Calculated properties

Within r²SCAN, Ga$_{0.63}$Zn$_{0.37}$O$_{1.315}$ glass (remark: a learned potential made the glass) is found to have a DC dielectric constant of 11.4.
Within r²SCAN with HSE06's shift, Ti$_{0.77}$Ta$_{0.12}$Ge$_{0.11}$O$_{2.06}$ glass (remark: a learned potential made the glass) is found to have a calculated optical band gap (Tauc) of 4.11 eV and an index of refraction at 633 nm of 2.305.
Within HSE06, Ge$_{0.29}$Sb$_{0.12}$Te$_{0.342}$Se$_{0.248}$ glass (remark: a learned potential made the glass) is found to have a calculated bandgap energy with band tails omitted of 1.45 eV.
Within r²SCAN, amorphous Si61Y39 oxynitride with 57% N (remark: a learned potential made the glass) is found to have a DC dielectric constant of 13.1.
Hf$_{0.38}$La$_{0.33}$Si$_{0.29}$O$_{1.835}$ glass was studied in r²SCAN (remark: a learned potential made the glass), where its DC dielectric constant equals 16.8.
Within r²SCAN+rVV10, amorphous Ge27In7Se36Te30 (remark: a learned potential made the glass) is found to have a mass per unit volume of 4.996 g/cm3, a Young's modulus (Y) of 21.2 GPa, a ⟨CN⟩ of 2.80, a mean bond length ⟨d⟩ of 2.566 Å and a formation energy relative to the pure elements of -0.143 eV/atom.
La$_{0.49}$Si$_{0.23}$Zr$_{0.16}$Sc$_{0.12}$O$_{1.695}$ glass was studied in r²SCAN with HSE06's shift (remark: a learned potential made the glass), where its calculated optical band gap (Tauc) equals 5.49 eV and its index of refraction at 633 nm equals 1.967.
Within r²SCAN, amorphous Al60Zr20Pb13Ta7 oxide (remark: a learned potential made the glass) is found to have a DC dielectric constant of 13.3.
Within r²SCAN with HSE06's shift, amorphous Ge18Te71S11 (remark: a learned potential made the glass) is found to have an index of refraction at 1550 nm of 4.194.
amorphous Ge30In29Sn29Zn12 oxide was studied in r²SCAN (remark: a learned potential made the glass), where its DC dielectric constant equals 12.3.
Within r²SCAN with HSE06's shift, In$_{0.3}$Sn$_{0.26}$Mg$_{0.24}$W$_{0.2}$O$_{1.81}$ glass (remark: a learned potential made the glass) is found to have a calculated optical band gap (Tauc) of 3.65 eV and an index of refraction at 633 nm of 1.989.
Within r²SCAN+rVV10, silicon strontium aluminum oxynitride glass (Sr/(Si+Sr+Al) = 0.3, Al/(Si+Sr+Al) = 0.19, N/(N+O) = 0.19) (remark: a learned potential made the glass) is found to have a mass per unit volume of 3.312 g/cm3, a Young's modulus (Y) of 84.3 GPa, an average coordination number of the cations of 4.87, a mean bond length ⟨d⟩ of 2.096 Å and a formation energy relative to the pure elements of -2.78 eV/atom.
La$_{0.89}$Hf$_{0.11}$O$_{1.55}$ glass was studied in r²SCAN with HSE06's shift (remark: a learned potential made the glass), where its calculated optical band gap (Tauc) equals 4.93 eV and its index of refraction at 633 nm equals 2.085.
Al$_{0.63}$Si$_{0.37}$O$_{1.685}$ glass was studied in r²SCAN+rVV10 (remark: a learned potential made the glass), where its mass per unit volume equals 2.808 g/cm3, its Young's modulus (Y) equals 107 GPa, its average coordination number of the cations equals 4.28, its mean bond length ⟨d⟩ equals 1.740 Å and its formation energy relative to the pure elements equals -3.09 eV/atom.
amorphous Ga67Sn33 oxide was studied in r²SCAN (remark: a learned potential made the glass), where its DC dielectric constant equals 12.6.
Al$_{0.55}$Lu$_{0.3}$Si$_{0.09}$Hf$_{0.06}$O$_{1.575}$ glass was studied in r²SCAN with HSE06's shift (remark: a learned potential made the glass), where its calculated optical band gap (Tauc) equals 5.82 eV and its index of refraction at 633 nm equals 1.772.
a-IGZO (Zn:Ga:In = 39:33:28) was studied in r²SCAN with HSE06's shift (remark: a learned potential made the glass), where its index of refraction at 633 nm equals 2.005.
amorphous As25Se51S24 was studied in r²SCAN+rVV10 (remark: a learned potential made the glass), where its mass per unit volume equals 3.844 g/cm3, its Young's modulus (Y) equals 13.0 GPa, its ⟨CN⟩ equals 2.25, its mean bond length ⟨d⟩ equals 2.341 Å and its formation energy relative to the pure elements equals 0.0149 eV/atom.
Within r²SCAN with HSE06's shift, aluminum hafnium silicon oxynitride glass (Hf/(Al+Hf+Si) = 0.28, Si/(Al+Hf+Si) = 0.12, N/(N+O) = 0.3) (remark: a learned potential made the glass) is found to have a calculated optical band gap (Tauc) of 4.51 eV and an index of refraction at 633 nm of 1.948.
Within HSE06, Al$_{0.75}$Si$_{0.25}$O$_{1.625}$ glass (remark: a learned potential made the glass) is found to have a calculated band gap including tail states of 5.46 eV.
Within r²SCAN with HSE06's shift, amorphous Ta71Al29 oxide (remark: a learned potential made the glass) is found to have a calculated optical band gap (Tauc) of 4.87 eV and an index of refraction at 633 nm of 1.971.
amorphous Hf85Mg15 oxide was studied in r²SCAN with HSE06's shift (remark: a learned potential made the glass), where its calculated optical band gap (Tauc) equals 5.45 eV and its index of refraction at 633 nm equals 2.068.
aluminum silicon oxynitride glass (Si/(Al+Si) = 0.39, N/(N+O) = 0.14) was studied in r²SCAN (remark: a learned potential made the glass), where its DC dielectric constant equals 7.71.
amorphous In55Sn45 oxide was studied in r²SCAN+rVV10 (remark: a learned potential made the glass), where its mass per unit volume equals 6.709 g/cm3, its Young's modulus (Y) equals 117 GPa, its average coordination number of the cations equals 5.79, its mean bond length ⟨d⟩ equals 2.120 Å and its formation energy relative to the pure elements equals -1.78 eV/atom.